Formula  Symmetry  Functional  Magnetization M [μB/atom]
orthorhombic CrTiCl₅  #71  r2SCAN  0.71
cubic CrIr₂Ge  #225  PBEsol  1.00